the Σ11 (113)[1-10] symmetric tilt grain boundary in fcc Cu, pulled along its normal at 0 K with the lateral lattice held, 22-site bicrystal 2.5 Å across at its narrowest with boundaries 12 Å apart, 450 eV cutoff, strain counted from the clean bicrystal's length, tension positive / GGA-PBEsol (remark: not fully relaxed) / normal stress (at 27% strain) 15.6 GPa / normal stress (at 30% strain) 16.4 GPa
perfect crystal of hcp Ru, uniaxial tensile strain perpendicular to (20-21) at 0 K, no Poisson contraction or shear, minimal cell precluding slip, positive in tension / RPBE / normal stress (at 0% strain) 0.0 GPa / normal stress (at 3% strain) 14.3 GPa / normal stress (at 6% strain) 25.1 GPa / normal stress (at 9% strain) 32.9 GPa / normal stress (at 12% strain) 38.3 GPa / normal stress (at 15% strain) 41.6 GPa
Zr substituting for Ni at the Σ5 (310)[001] symmetric tilt grain boundary in CsCl-type NiAl, GB doped with 1 Zr per 0.52 nm², tension along z (GB normal) at 0 K, ε_xx = ε_yy = 0, 112-site bicrystal, min. width 5.7 Å, inter-GB distance 13 Å, ε_zz referred to the undoped bicrystal length, σ_zz > 0 for tension / r²SCAN / normal stress (at 15.75% strain) 18.4 GPa / normal stress (at 21% strain) 13.3 GPa / normal stress (at 24% strain) 14.3 GPa
interstitial C at the Σ5 (310)[001] symmetric tilt grain boundary in bcc Mo, GB doped with 1 C per 0.31 nm², tension along z (GB normal) at 0 K, ε_xx = ε_yy = 0, 52-site bicrystal, min. width 5.2 Å, inter-GB distance 13 Å, ε_zz referred to the undoped bicrystal length, σ_zz > 0 for tension / r²SCAN / normal stress (at 0% strain) -3.3 GPa / normal stress (at 3% strain) 9.4 GPa / normal stress (at 6% strain) 19.6 GPa / normal stress (at 9% strain) 27.4 GPa / normal stress (at 12% strain) 32.7 GPa / normal stress (at 12.75% strain) 33.6 GPa
symmetric tilt grain boundary (11-21)[1-100] in hexagonal close-packed titanium, 36-site bicrystal, 5.1 Å wide at its narrowest, GBs every 13 Å, 520 eV basis cutoff, strained along the GB normal at 0 K with lateral lattice constants fixed, ε = 0 at the pristine bicrystal length, positive = tensile / RPBE (remark: a lower structure of the boundary may exist; the cell's two boundaries interact) / normal stress (at 18% strain) 14.6 GPa / normal stress (at 21% strain) 15.5 GPa / normal stress (at 24% strain) 16.0 GPa / normal stress (at 25.5% strain) 16.2 GPa / normal stress (at 26.25% strain) 15.0 GPa / normal stress (at 27% strain) 15.2 GPa